{"compound": "Sb2PTe3I3", "space_group": "P31m", "method": "rev-vdW-DF2", "net magnetic moment [μB/atom]": 0.00}
{"compound": "Y₃Sb₂Te₃", "space_group": "I4/mmm", "method": "a learned potential, on a structure that the potential relaxed and DFT didn't", "volume by a learned potential, on a structure that it relaxed and DFT didn't [Å³ per atom]": 29.20, "formation energy by a learned potential, on a structure that it relaxed and DFT didn't [eV per atom]": -1.394, "energy above rivals by a learned potential, on a structure that it relaxed and DFT didn't [meV per atom]": 33}
{"compound": "D03 FeCo₃", "system": "(110) surface plane", "method": "r2SCAN", "work function [eV]": 4.84}
{"compound": "Ti₃Ta₄", "space_group": "P6/mmm", "method": "r2SCAN", "volume [Å³/atom]": 17.7}
{"compound": "AuBiSb", "space_group": "P213", "method": "r2SCAN+rVV10", "bulk modulus [GPa]": 81}
{"compound": "Ba₃CaCe₄As₈", "space_group": "R3̄m", "method": "r2SCAN+rVV10", "shear modulus [GPa]": 33, "Young's modulus [GPa]": 84}
{"compound": "NbTe₃I", "space_group": "P1̄", "method": "r2SCAN+rVV10", "density [g/cm³]": 5.73, "cohesive energy [eV/atom]": 3.54}
{"compound": "Ag₃NbSe₄", "space_group": "P4̄3m", "system": "temperature: 300", "method": "Boltzmann equation in r2SCAN+rVV10", "mean lattice thermal conductivity at 300 K by the Boltzmann equation in r2SCAN [W/(m K)]": 1.61, "lattice thermal conductivity in its worst direction at 300 K by the Boltzmann equation in r2SCAN [W/(m K)]": 1.61, "ratio of the best direction's lattice thermal conductivity to the worst's at 300 K by the Boltzmann equation in r2SCAN": 1.00, "mean width of the phonons, as a share of their frequency, at 300 K by the Boltzmann equation in r2SCAN [%]": 2.90, "share of the lattice thermal conductivity that is tunnelling between modes at 300 K by the Boltzmann equation in r2SCAN [%]": 4.11}
{"compound": "Bi₂GaAsTe₆", "space_group": "P3m1", "method": "r2SCAN+rVV10", "shear modulus [GPa]": 17, "Young's modulus [GPa]": 42}
{"compound": "Be₂Al₂O₅", "space_group": "Pna2₁", "method": "r2SCAN", "bulk modulus [GPa]": 127}
{"compound": "WB₂", "space_group": "R3̄m", "system": "spin-orbit: if heavy", "method": "the Boltzmann equation for a metal (on r2SCAN's electron-phonon coupling, with PBEsol's spin-orbit correction)", "phonon-limited resistivity at 300 K in r2SCAN, with any correction for spin-orbit coupling [μΩ cm]": 8.94, "phonon-limited resistivity at 300 K along the best direction in r2SCAN, with any correction for spin-orbit coupling [μΩ cm]": 5.12, "ratio of the highest to the lowest resistivity by direction in r2SCAN, with any correction for spin-orbit coupling": 2.78, "mean free path of electrons at 300 K in r2SCAN, with any correction for spin-orbit coupling [nm]": 34.6, "Drude lifetime of the electrons at 300 K [fs]": 42.7, "resistivity at 300 K of a square wire 8 nm wide in r2SCAN, with any correction for spin-orbit coupling [μΩ cm]": 21.9}
{"compound": "KNi₂CoO₆", "space_group": "Cmcm", "method": "r2SCAN+U", "density [g/cm³]": 4.03, "energy above competing phases [meV/atom]": -29}
{"compound": "rutile CrO2", "space_group": "P42/mnm", "system": "(001) surface", "method": "r2SCAN", "work function [eV]": 7.13}
{"compound": "HfSnO4", "space_group": "Cmmm", "system": "temperature: 300, grain: 20", "method": "PBEsol", "lattice thermal conductivity in its best direction at 300 K by the Boltzmann equation in PBEsol [W/(m K)]": 40.80, "mean lattice thermal conductivity with one isotope of each element at 300 K by the Boltzmann equation in PBEsol [W/(m K)]": 29.29, "share of the heat-carrying phonons' scattering that is by four-phonon collisions at 300 K by the Boltzmann equation in PBEsol [%]": 4.0, "free path beyond which half of the heat is carried at 300 K by the Boltzmann equation in PBEsol [nm]": 65.9, "lattice thermal conductivity along a at 300 K by the Boltzmann equation in PBEsol [W/(m K)]": 22.31, "lattice thermal conductivity along b at 300 K by the Boltzmann equation in PBEsol [W/(m K)]": 23.25}
{"compound": "CuZnGePN₄", "space_group": "I4̄", "method": "HSE06", "net magnetic moment [μB/atom]": 0.00}
{"compound": "MgGa₆Al₅Nb₃O₂₄", "space_group": "Cm", "method": "r2SCAN", "electronic permittivity": 4.45, "lowest optical vibration [cm⁻¹]": -110, "highest vibration at Γ, with the longitudinal shift [cm⁻¹]": 856, "largest principal refractive index": 2.47, "largest principal Born charge of Nb [e]": 11.01}
{"compound": "6H-BaRuO₃", "space_group": "P6₃/mmc", "method": "r2SCAN", "formation energy [eV/atom]": -2.04}
{"compound": "MgTi₂Ta₂N₅", "space_group": "R3̄m", "method": "r2SCAN", "density [g/cm³]": 9.16, "energy above competing phases [meV/atom]": 41, "cohesive energy [eV/atom]": 6.67, "states at Fermi level [per eV per atom]": 0.48}
{"compound": "CuMoO4-III", "space_group": "P-1", "method": "Boltzmann equation in r2SCAN+U", "remark": "without scattering by spins", "ratio of the best direction's lattice thermal conductivity to the worst's at 300 K by the Boltzmann equation in r2SCAN+U": 3.64, "lattice thermal conductivity in its worst direction at 300 K by the Boltzmann equation in r2SCAN+U [W/(m K)]": 2.27, "mean lattice thermal conductivity at 300 K by the Boltzmann equation in r2SCAN+U [W/(m K)]": 5.82}
{"compound": "Mg4VO5", "space_group": "I4/m", "system": "temperature: 300", "method": "Boltzmann equation in r2SCAN+U", "mean width of the phonons, as a share of their frequency, at 300 K by the Boltzmann equation in r2SCAN+U [%]": 0.67, "share of the lattice thermal conductivity that is tunnelling between modes at 300 K by the Boltzmann equation in r2SCAN+U [%]": 1.65}
{"compound": "GaS", "space_group": "R3m", "method": "r2SCAN", "net magnetic moment [μB/atom]": 0.00}
{"compound": "Co8Ni", "space_group": "I4/mmm", "method": "r2SCAN", "net magnetic moment [μB/atom]": 1.73}
{"compound": "calcite-type LuBO₃", "method": "r2SCAN", "Debye mean of the sound speeds [km/s]": 3.50, "highest sound speed in any direction [km/s]": 6.91, "lowest sound speed in any direction [km/s]": 2.66, "acoustic impedance of a polycrystal [MRayl]": 41.8, "least lattice thermal conductivity at 300 K by Cahill's model [W/(m K)]": 1.16}
{"compound": "Pr₃Tm", "space_group": "Pm3̄m", "method": "r2SCAN, at 300 K with vibrations", "volume at 300 K with vibrations by r2SCAN [Å³ per atom]": 35.06}